Ag3NaCl6 (Cmmm, #65)
functional: HSE06
calculated band-gap energy: 0.00 eV